First-principles data

| formula | system | functional | remark | minimum xenon ion kinetic energy to reach the recoil threshold for any stable defect [eV] | minimum electron kinetic energy to reach the recoil threshold for any residual lattice damage [keV] |
|---|---|---|---|---|---|
| HfO$_{2}$ (hafnium(IV) oxide) | struck O lattice atom, monoclinic baddeleyite structure, axes a < b < c, β = 99°, bonded to 3 Hf, 192-atom cell at 0 K, kicked along [-0.48 0.21 1], 46° from pointing at a bonded neighbour, on a line that passes 1.1 Å from the O atom 2.5 Å ahead | r2SCAN molecular dynamics | this method missed its lab check in oxides; the pseudopotentials are a few % off in the closest collision; from the kinematics of one head-on collision with a free atom | 219 | 434 |
| Si2N2O | recoiling Si atom, sinoite structure, axes c < b < a, bonded to 3 N and 1 O, 200-atom cell at 0 K, kicked about 3° off the line of one of its bonds, towards that neighbour, 3° from pointing at a bonded neighbour, 97° from the c axis, on a line that passes 0.1 Å from the O atom 1.6 Å ahead | r2SCAN molecular dynamics | this method missed its lab check in oxides; from the kinematics of one head-on collision with a free atom | 53.6 | 306 |
| WS$_{2}$ (tungsten(IV) sulfide) | struck W lattice atom, 2H polytype, bonded to 6 S, 150-atom cell at 0 K, at r2SCAN+rVV10's lattice, kicked along [-1 0.52 0.48 0.11], 36° from pointing at a bonded neighbour, on a line that passes 0.9 Å from the W atom 3.0 Å ahead | r2SCAN molecular dynamics | not checked against measurements; from the kinematics of one head-on collision with a free atom | 35.2 | 1270 |